Simulation summary

r2SCAN+rVV10 run on C8H7NO6 (P21/m) finished: Pugh's ratio B/G = 2.61, longitudinal elastic wave velocity (vl) = 4.66 km s⁻¹, S-wave velocity VS = 2.35 km s⁻¹, Debye velocity = 2.63 km s⁻¹, Debye temperature (ΘD) = 373 K, amorphous limit of the lattice thermal conductivity = 1.2 W m-1 K-1
r2SCAN+rVV10 run on Ca2RhSi (R3m) (remark: metallic, and in good metals electrons carry most of the heat) finished: Pugh's ratio B/G = 2.99, longitudinal elastic wave velocity (vl) = 4.06 km s⁻¹, S-wave velocity VS = 1.95 km s⁻¹, Debye velocity = 2.20 km s⁻¹, Debye temperature (ΘD) = 217 K, amorphous limit of the lattice thermal conductivity = 0.49 W m-1 K-1
r2SCAN run on NO2Sc8 (P-3m1) (remark: metallic, and in good metals electrons carry most of the heat) finished: Pugh's ratio B/G = 2.09, longitudinal elastic wave velocity (vl) = 6.32 km s⁻¹, S-wave velocity VS = 3.42 km s⁻¹, Debye velocity = 3.81 km s⁻¹, Debye temperature (ΘD) = 425 K, amorphous limit of the lattice thermal conductivity = 1.0 W m-1 K-1
r2SCAN+rVV10 run on Al5AuTe8 (P-42m) finished: Pugh's ratio B/G = 1.93, longitudinal elastic wave velocity (vl) = 3.48 km s⁻¹, S-wave velocity VS = 1.92 km s⁻¹, Debye velocity = 2.14 km s⁻¹, Debye temperature (ΘD) = 204 K, amorphous limit of the lattice thermal conductivity = 0.42 W m-1 K-1
r2SCAN run on AgBa2O6Pt (I4/m) finished: Pugh's ratio B/G = 3.27, longitudinal elastic wave velocity (vl) = 4.28 km s⁻¹, S-wave velocity VS = 2.00 km s⁻¹, Debye velocity = 2.25 km s⁻¹, Debye temperature (ΘD) = 274 K, amorphous limit of the lattice thermal conductivity = 0.77 W m-1 K-1
r2SCAN+U run on SrCaCoF6 (P-31c) finished: Pugh's ratio B/G = 2.73, longitudinal elastic wave velocity (vl) = 5.21 km s⁻¹, S-wave velocity VS = 2.58 km s⁻¹, Debye velocity = 2.90 km s⁻¹, Debye temperature (ΘD) = 346 K, amorphous limit of the lattice thermal conductivity = 0.93 W m-1 K-1
r2SCAN run on AgMo6Se8 (R-3) (remark: metallic, and in good metals electrons carry most of the heat) finished: Pugh's ratio B/G = 4.36, longitudinal elastic wave velocity (vl) = 3.16 km s⁻¹, S-wave velocity VS = 1.33 km s⁻¹, Debye velocity = 1.50 km s⁻¹, Debye temperature (ΘD) = 162 K, amorphous limit of the lattice thermal conductivity = 0.43 W m-1 K-1
r2SCAN+rVV10 run on La8PS3Se4 (R-3m) (remark: metallic, and in good metals electrons carry most of the heat) finished: Pugh's ratio B/G = 1.89, longitudinal elastic wave velocity (vl) = 4.74 km s⁻¹, S-wave velocity VS = 2.64 km s⁻¹, Debye velocity = 2.94 km s⁻¹, Debye temperature (ΘD) = 292 K, amorphous limit of the lattice thermal conductivity = 0.62 W m-1 K-1